Computed values

We ran hybrid DFT (HSE06) on SbAlTe3 in P-1, no. 2 and found that its calculated band gap is 0.29 eV.
When the (11-20) surface plane of V3PO7 in R3m, no. 160 (12.0-Å-thick slab) is calculated with HISS, the calculated band gap is 3.84 eV.
When the (001) surface plane of CoPd2 in C2/m, no. 12 (11.9-Å-thick slab) is calculated with HSE03, the calculated band gap is 0.00 eV.
We ran sX-LDA on the (110) surface of Li4UO5 in I4/m (9.5 Å film) and found that its calculated band gap is 3.77 eV.
We ran hybrid DFT (HSE06) on the (10-10) surface of Zr3RhNi2Ga3 in P-62m (6.0 Å film) and found that its calculated band gap is 0.00 eV.
When a sheet of TaMoSe4 in Pmma (1 layer) is calculated with r2SCAN+rVV10+SOC, the calculated band gap is 0.00 eV.
When TaW3Co6 in P1 is calculated with hybrid DFT (HSE06), the calculated band gap is 0.00 eV.
When NiPtAl2O8 in Pmmm is calculated with r2SCAN+SOC, the calculated band gap is 0.00 eV.
When the (100) surface of FePt4Ni4 in I4/mmm (7.8 Å film) is calculated with hybrid DFT (HSE06), the calculated band gap is 0.00 eV.
When a (11-20)-oriented film of palladium diselenide (PdSe2) (thickness of about 8 Å, with substitution of the outermost Pd by Pt) is calculated with DFT (r2SCAN), the calculated band gap is 0.00 eV.
We ran DFT (PBEsol) on the (001) surface plane of BaMgO2 in Pnma, no. 62 (18.0-Å-thick slab) and found that its calculated band gap is 2.88 eV.
We ran r2SCAN+rVV10 on Pb4SnS3Se2 in Cm, no. 8 and found that its calculated band gap is 0.58 eV.